{"compound": "strontium tellurate", "space_group": "C2/c", "system": "(001) surface, 4.1 Å thick film", "method": "r2SCAN", "electron affinity (EA) [eV]": 3.8}
{"compound": "Bi₂AgO₃F", "space_group": "P2₁/m", "system": "(010) surface, 8.9 Å thick film", "method": "HSE06", "electron affinity (EA) [eV]": 2.7}
{"compound": "Rb2Cu2HfTe4", "space_group": "C2/m", "system": "(010) surface, 8.3 Å film", "method": "PBEsol", "electron affinity (EA) [eV]": 2.8}
{"compound": "PtSnO₄", "space_group": "I4₁md", "system": "(110) surface, 9.3 Å thick film", "method": "r2SCAN", "electron affinity (EA) [eV]": 6.4}
{"compound": "HgAg₂GeSe₄", "space_group": "I-42m", "system": "(100) surface, 11.8 Å thick film", "method": "PBEsol", "electron affinity (EA) [eV]": 5.1}
{"compound": "InYSe₃", "space_group": "P2₁/m", "system": "(100) surface, 20.9 Å thick film", "method": "HSE06", "electron affinity (EA) [eV]": 3.7}
{"compound": "Al₂Ga₃InN₆", "space_group": "C2", "system": "(100) surface, 14.4 Å thick film", "method": "LDA", "electron affinity (EA) [eV]": 4.4}
{"compound": "BaLi₂SiTe₄", "space_group": "I-42m", "system": "(100) surface, 7.5 Å thick film", "method": "PBEsol", "electron affinity (EA) [eV]": 4.0}
{"compound": "Sr₃SSe₂", "space_group": "P-3m1", "system": "(11-20) surface, 4.3 Å thick film", "method": "HISS", "electron affinity (EA) [eV]": 1.9}
{"compound": "SnHfS₃Se", "space_group": "Imm2", "system": "(110) surface, 10.4 Å thick film", "method": "HSE06", "electron affinity (EA) [eV]": 4.9}
{"compound": "copper gallium ditelluride", "system": "thin (110)-oriented layer, with a thickness of about 8 Å", "method": "SCAN", "electron affinity (EA) [eV]": 3.9}
{"compound": "CdBeSe₂", "space_group": "Pmc2₁", "system": "(110) surface, 13.5 Å thick film", "method": "r²SCAN+D3(BJ)-ATM", "electron affinity (EA) [eV]": 3.6}
{"compound": "BiAuCa₂", "space_group": "Fm-3m", "system": "(110) surface, 5.3 Å thick film", "method": "r2SCAN", "electron affinity (EA) [eV]": 3.0}
{"compound": "RhCs₄O₄", "space_group": "I4/m", "system": "(100) surface, 12.9 Å thick film", "method": "WC", "remark": "not the ground state", "electron affinity (EA) [eV]": 0.8}
{"compound": "CoCaF₄", "space_group": "I4₁/a", "system": "(101) surface, 9.4 Å thick film", "method": "PBEsol+U", "electron affinity (EA) [eV]": 2.0}
{"compound": "LiZnCl3", "space_group": "C2/m", "system": "sheet, 2 layers", "method": "optPBE-vdW", "electron affinity (EA) [eV]": 3.5}